formula & space group & system & theory & remark & result \\
\hline
MoIr3 & P63/mmc & -1.5% biaxial strain in the (0001) plane, other dimensions held & EV93 & doubtful: the average over energy may be far from the value at the Fermi level itself, and can even change the other way & density of states within about 0.2 eV of the Fermi level 0.578 states/eV per atom \\
WRu3CoSi5 & P4mm & +2.4% biaxial strain in the (001) plane, other dimensions held & DFT (r2SCAN) & - & calculated band gap 0.00 eV \\
PdSn3 & Cmce & +3% biaxial strain in the (100) plane & AM05 & - & density of states within about 0.4 eV of the Fermi level 0.388 states/eV per atom \\
Rb4ZrTiBi4 & I222 & - & PET-OMat-S (machine-learned potential) & - & formation energy -0.30 eV per atom \\
HfCrIr$_{6}$ & P4/mmm & - & hybrid DFT (HSE06) & - & calculated band gap 0.00 eV \\
CdScPS & R3m & lattice parameters set to CdInPS values & PET-OMAD-S (machine-learned potential) & - & shear modulus (Hill average) 10.82 GPa; Young's modulus (Hill average) 30.72 GPa; elastic constant C11 78.71 GPa; elastic constant C12 54.36 GPa; elastic constant C13 52.92 GPa; elastic constant C33 95.33 GPa \\
Co$_{8}$Ag & I4/mmm & lattice parameters set to Ir$_{8}$Ag values & DFT (PBEsol) & - & magnetic moment 1.65 μB per atom \\
TiSiO$_{4}$ & Cmmm & - & MACE-MPA-0 (machine-learned potential) & without LO-TO splitting & highest zone-center phonon 833 cm⁻¹ \\
Hf$_{3}$Ti$_{2}$Se$_{7}$Te$_{3}$ & P3m1 & - & r2SCAN+rVV10 & - & lattice constant a 3.741 Å; lattice constant c 31.79 Å; density 6.752 g/cm³; mean distance to the nearest neighbour 2.665 Å \\
W$_{2}$Pb$_{2}$S$_{5}$Se$_{3}$ & P3m1 & - & rev-vdW-DF2 & - & volume 21.9 Å³ per atom \\
Zr$_{4}$Pt$_{4}$SnGeSi$_{2}$ & Pm & - & PET-OMAD-S (machine-learned potential) & - & volume 19.4 Å³ per atom \\
CdGeMg$_{2}$O$_{4}$ & Pmm2 & lattice parameters set to CdSnMg$_{2}$O$_{4}$ values & hybrid DFT (HSE06) & - & onset of strong absorption (10 per μm) 2.386 eV; reflectance at 589 nm 18.95 %; refractive index at 589 nm 2.539; extinction coefficient at 589 nm 0.076; refractive index at 193 nm 1.861; extinction coefficient at 193 nm 0.544 \\
CaPd$_{5}$AlGa & Cmcm & - & DFT (PBEsol) & - & density of states within about 0.4 eV of the Fermi level 0.342 states/eV per atom \\
CdHgSSe & P3m1 & - & DFT (r2SCAN) & - & volume 27.5 Å³ per atom \\
Rb$_{2}$CaSe$_{2}$O$_{8}$ & R$\bar{3}$m & - & GW (G0W0@HSE06) & - & calculated band gap 7.71 eV \\
Ti$_{4}$RuAu & P4/mmm & - & PET-OMat-S (machine-learned potential) & - & volume 16.3 Å³ per atom \\
Ba$_{2}$RuMgN & P4/mmm & - & SevenNet-0 (machine-learned potential) & without LO-TO splitting & highest zone-center phonon 472 cm⁻¹ \\
HfSn3O8 & C222 & - & DFT (PBEsol) & - & formation energy -2.18 eV per atom \\
Ni$_{2}$Rh$_{2}$Al$_{5}$Si$_{3}$ & Fmm2 & - & PET-OMat-S (machine-learned potential) & without LO-TO splitting & highest zone-center phonon 373 cm⁻¹ \\
TiReSe$_{4}$ & P$\bar{3}$m1 & - & rev-vdW-DF2 & - & volume 21.3 Å³ per atom \\
HfZrTi$_{6}$Mn$_{4}$ & I4/mmm & at 5 gigapascals & CHGNet 0.3.0 (machine-learned potential) & - & volume 15.1 Å³ per atom \\
Pb$_{2}$HgO$_{2}$Cl$_{2}$ & C2/m & -1.2% equibiaxial strain in (010) & DFT-LDA & - & calculated smallest direct gap 2.057 eV \\
ZnCd$_{4}$S$_{3}$Se$_{2}$ & R3m & - & hybrid DFT (HSE06) & - & calculated smallest direct gap 1.733 eV \\
ScPtCuAl & F$\bar{4}$3m & - & PET-OMat-S (machine-learned potential) & without LO-TO splitting & highest zone-center phonon 272 cm⁻¹ \\